Q: What does LAK on r2SCAN+rVV10 geometries give for 2H-WS$_{2}$ (P63/mmc) with 12.5% of the W atoms replaced by V (2.3×10²¹ cm⁻³) (layered bulk, neutral dopants in a periodic supercell, undoped r2SCAN+rVV10 lattice parameters, without SOC) (remark: not checked against measurements)?
A: The avg. energy of the V d level in the CB (vs. VBM) is 1.78 eV, the V d-band minimum in the conduction band (relative to E$_{V}$) is 0.990 eV, the high-energy edge of the vanadium d level in the conduction band, measured from the top of the valence band is 2.65 eV, the electron filling of the vanadium d level resonant with the conduction band is 0.0 % and the V contribution to the V d-derived level in the conduction band is 47 %.